We ran HSE06 on BeInAlS₄ (space group #82) and found that its volume per atom is 21 Å^3/atom.
We ran r2SCAN+U+rVV10 fit to orders on NiThO₃ (space group #221) and found that its width of the magnon spectrum from mapping the energies of magnetic orders onto a spin model is 246 meV, its Curie–Weiss temperature ΘCW from exchange parameters fitted to magnetic orderings is -1085 K and its spin-wave velocity (total-energy mapping) is 83.4 km s⁻¹.
When Pb₂AuReO₆ (space group #2) (species: O2, start: crystal) is calculated with r²SCAN, the mass loss as O₂ in the first decomposition step is 0.9 %.
When Sc₃RhC₄ (space group #71) is calculated with r²SCAN, the net spin moment is 0.0 μ_B/atom.